DFT results

Calculations on PbSb2Te4 (#119) with revTPSS (remark: doubtful: it includes the strain energy of another functional's geometry) yield a formation energy of -0.08 eV/atom.
With r²SCAN, we obtain for TiGe (#194) (same cell size and shape as SnGe) (remark: doubtful) a density of states within about 0.2 eV of the Fermi level of 0.445 states/eV per atom and a mean Fermi velocity of 3.172 10⁵ m/s.
Calculations on Cu5Cl4Br (#139) with GFN1-xTB (tight binding) yield an elastic constant C13 of 55.00 GPa, an elastic constant C33 of 129.7 GPa and an elastic constant C44 of 17.89 GPa.
Calculations on AlInSb2 (#156) with RPBE (remark: doubtful: the gap is so narrow that the bands may be crossed or inverted) yield a calculated smallest direct gap of 0.099 eV.
Calculations on half-Heusler BiFeNb with GGA-PBEsol yield a volume of 18.1 Å³/atom.
With revTPSS, we obtain for ZnCoFe2 (#123) (same cell size and shape as Fe2CoAl) a net magnetic moment of 1.67 μB/atom.
In the lab, unstrained AlAs (zinc blende, F-43m) shows an electron mass of 0.71 m_e (density-of-states). With DFT-LDA, we obtain for zinc-blende AlAs (F-43m) (+4.5% shear strain between [001] and [110]) a mean electron effective mass of 0.31 m_e.
With HSE06@PBE, we obtain for a 2D form of Bi3SbTe6 (under an in-plane biaxial strain of +1%) an electron affinity of 4.27 eV.
Calculations on NbW3S4Te4 (#6) (ε_biax = -2.4% in the (010) plane) with r²SCAN+D3(BJ) yield a density of states within about 0.4 eV of the Fermi level of 0.305 states/eV per atom, an energy relative to the unstrained cell of 8.893 meV/atom and a mean in-plane stress, positive in tension of -2.755 GPa.
Calculations on TaBiPb2O6 (#225) with DFT-LDA yield a mean electron effective mass of 0.31 m_e.
Calculations on VNaF4 (#14) with PBE+U yield a volume of 13.8 Å³/atom.
Calculations on Al4NiRh2Ir (#25) with DFT-LDA yield a density of states within about 0.2 eV of the Fermi level of 0.405 states/eV per atom.